According to r2SCAN with HSE06 band edges, N on O's site in CsSb(PO4)2 in P-3 (site 6g at 0.06 0.35 0.37) has a number of unpaired electrons per defect of charge +1 of 0.00, a number of unpaired electrons per defect of charge 0 of 1 and a number of unpaired electrons per defect of charge -1 of 0.00.